r2SCAN meta-GGA gives the (100) surface of LiY2TlO [P4/mmm] a surface energy σ of 1.15 J/m^2.

r2SCAN meta-GGA gives the (11-20) facet of Ba5Ru2O10 [P63/mmc] a surface energy σ of 0.73 J/m^2.

r2SCAN meta-GGA gives the (041) surface of MAB phase Mn2AlB2 [Cmmm] a surface energy σ of 1.85 J/m^2.

r2SCAN meta-GGA predicts that the (131) facet of Mn2CoAl2B2 [Cmmm] has a surface energy σ of 2.32 J/m^2.